crystal & system & functional & remark & EB(Al 2p3/2) − EB(substrate Al 2p3/2) [eV] \\
\hline
bare (0001) surface of α-Al2O3 & surface Al atom (bonded to 3 O, and to Cl of the adsorbate; 0.3 Å above the adsorbate-free surface's top heavy atom) beside reacted SiCl4 (split into Cl3Si (on Al and O) and Cl (on Al)), adsorbed at a surface density of 0.73 × 10¹⁴ per cm² & PBEsol ΔSCF on r2SCAN+rVV10 geometries & its lab check passed, but had no case like this; other products may be lower & 0.30 \\